rev-vdW-DF2//r2SCAN+rVV10 predicts that the etch step (*Si)3SiF + CF3(g) → (*Si)2SiF(CF3) + *Si• (CF3• breaking the Si-Si back bond) on Si(111), with one F on each top Si atom (1.15 nm² cell) (remark: not checked against measurements) has an E$_{ads}$ of the reactant prior to reaction (more negative = stronger binding) of -0.13 eV and a reaction energy ΔE = E(product) − E(separated reactants), most favorable site found of -0.22 eV.
r2SCAN+rVV10 predicts that the etch step (*O)2Si(OH)2 + HCOOH(g) → (*O)Si(OCHO)(OH)2 + *OH (HCOOH breaking the Si-O back bond; once the site has reacted with 1 H2O) on amorphous SiO2 with 4.1 OH per nm² (at the Si that starts bonded to O at 1.61, O at 1.63, O at 1.63 and O at 1.63 Å, whose 1.63 Å bond breaks, 1.45 nm² cell) (remark: not checked against measurements; one patch of a glass that a learned potential made; one site of one small amorphous model; the surface is metastable, as it has a lower form) has an E$_{ads}$ = E(surface + reactant) − E(surface) − E(reactant) of -0.89 eV, a product energy relative to the separated reactants of -0.03 eV and a reaction energy E$_{rxn}$ of product formation at the best site located, referenced to infinitely separated reactants of -0.22 eV.